free-standing ZrO$_2$ slab (parent phase: tetragonal P42/nmc, orientation: (110), cation layers: 6), indexed on a 3.6 × 3.6 × 5.2 Å cell, in-plane lattice relaxed, with areas as cut, bare by r²SCAN+rVV10 (remark: not checked against measurements) → ⟨M–O⟩ bond length of 2-coordinated surface O atoms 2.03 angstrom, Bader partial charge averaged over surface oxygen atoms bridging 2 cations -1.27 e, ⟨M–O⟩ bond length of 4-coordinated surface O atoms 2.24 angstrom, Bader partial charge averaged over surface oxygen atoms bridging 4 cations -1.34 e